Compound & Space group & observed & Functional & Result \\
\hline
SnSr₃Se₄ & Pm3̄m, no. 221 & - & DFT (PBEsol) & D_calc 4.987 g/cc; mean nearest-neighbor separation 3.073 angstrom; lattice parameter a 6.147 angstrom; mean interatomic distance between tin and its 6 nearest neighbouring atoms 3.073 angstrom; mean interatomic distance between strontium and its 6 nearest neighbouring atoms 3.073 angstrom \\
GaInLi₂Se₂Te₂ & C2, no. 5 & - & DFT (r2SCAN) & D_calc 4.521 g/cc; mean nearest-neighbor separation 2.543 angstrom; lattice parameter a 8.752 angstrom; lattice parameter b 11.74 angstrom; c 6.087 angstrom; cell angle beta (conventional cell) 134.1 ° \\
Cd₄SSeTe₂ & Cm, no. 8 & - & hybrid DFT (HSE06) & D_calc 5.443 g/cc; mean nearest-neighbor separation 2.651 angstrom; lattice parameter a 14.78 angstrom; lattice parameter b 4.443 angstrom; c 7.699 angstrom; cell angle beta (conventional cell) 100.0 ° \\
AlAs & P42/mnm & AlAs (phase not stated): density = 3760 kg/m³ (4 K) & DFT (r2SCAN) & D_calc 3.533 g/cc; mean nearest-neighbor separation 2.441 angstrom; lattice parameter a 6.892 angstrom; c 4.033 angstrom; ⟨d_NN⟩ (As site, 4-fold coordination) 2.458 angstrom \\
BaSnF₆ (barium hexafluorostannate) & R3̄m, no. 166 & - & hybrid DFT (HSE06) & D_calc 4.974 g/cc; mean nearest-neighbor separation 2.079 angstrom; lattice parameter a 7.559 angstrom; c 7.490 angstrom; ⟨d_NN⟩ (Sn site, 6-fold coordination) 1.974 angstrom \\
SnRb₄P₂ & R3̄m, no. 166 & - & DFT (r2SCAN) & D_calc 2.994 g/cc; mean nearest-neighbor separation 3.068 angstrom; lattice parameter a 6.040 angstrom; c 27.52 angstrom; ⟨d_NN⟩ (Sn site, 2-fold coordination) 2.487 angstrom \\
AgGa2Si5 & C2/m & - & DFT (PBEsol) & D_calc 5.048 g/cc; mean nearest-neighbor separation 2.606 angstrom; lattice parameter a 7.374 angstrom; lattice parameter b 7.370 angstrom; c 5.778 angstrom; cell angle beta (conventional cell) 125.7 ° \\
TaInSe₄ & P2/c, no. 13 & - & DFT (r2SCAN) & D_calc 6.782 g/cc; mean nearest-neighbor separation 2.559 angstrom; lattice parameter a 5.970 angstrom; lattice parameter b 7.684 angstrom; c 6.538 angstrom; cell angle beta (conventional cell) 92.95 ° \\
Al₃AgTi & P3m1, no. 156 & - & DFT (r2SCAN) & D_calc 4.357 g/cc; mean nearest-neighbor separation 2.631 angstrom; lattice parameter a 4.339 angstrom; c 5.533 angstrom; ⟨d_NN⟩ (Ag site, 11-fold coordination) 2.782 angstrom \\
GaInBP₃ & P6₃mc, no. 186 & - & DFT (r2SCAN) & D_calc 4.195 g/cc; mean nearest-neighbor separation 2.213 angstrom; lattice parameter a 3.727 angstrom; c 18.97 angstrom; ⟨d_NN⟩ (B site, 4-fold coordination) 2.177 angstrom \\
La2GeTiO6 & R-3 & - & hybrid DFT (HSE06) & D_calc 6.119 g/cc; mean nearest-neighbor separation 2.072 angstrom; lattice parameter a 5.851 angstrom; c 13.57 angstrom; ⟨d_NN⟩ (Ge site, 6-fold coordination) 2.274 angstrom \\
NiRaBr₆ & R3̄m, no. 166 & - & DFT (r2SCAN) & D_calc 5.292 g/cc; mean nearest-neighbor separation 2.536 angstrom; lattice parameter a 9.989 angstrom; c 8.324 angstrom; ⟨d_NN⟩ (Ni site, 6-fold coordination) 2.412 angstrom \\
SnPt₂Ba₂SbGe₄ & Amm2, no. 38 & - & DFT (r2SCAN) & D_calc 8.413 g/cc; mean nearest-neighbor separation 2.774 angstrom; lattice parameter a 6.715 angstrom; lattice parameter b 6.715 angstrom; c 10.47 angstrom; mean interatomic distance between tin and its 5 nearest neighbouring atoms 2.820 angstrom \\
Al₂InSeS₂ & C2/m, no. 12 & - & r2SCAN+D3(BJ) & D_calc 3.494 g/cc; mean nearest-neighbor separation 2.378 angstrom; lattice parameter a 17.23 angstrom; lattice parameter b 3.669 angstrom; c 9.653 angstrom; cell angle beta (conventional cell) 103.8 ° \\
hexagonal close-packed iridium & - & Ir (cubic, Fm-3m): density = 22.5 g/cm³ & DFT (r2SCAN) & D_calc 22.23 g/cc; mean nearest-neighbor separation 2.721 angstrom; lattice parameter a 2.736 angstrom; c 4.430 angstrom; ⟨d_NN⟩ (Ir site, 12-fold coordination) 2.728 angstrom \\
Ga₅HfZr₂ & I4mm, no. 107 & - & DFT (PBEsol) & D_calc 8.476 g/cc; mean nearest-neighbor separation 2.707 angstrom; lattice parameter a 6.219 angstrom; c 7.189 angstrom; ⟨d_NN⟩ (Zr site, 14-fold coordination) 3.047 angstrom \\